{"compound": "GaAsP2Te6", "space_group": "R3", "method": "LDA", "heat of formation [eV/atom]": 0.09}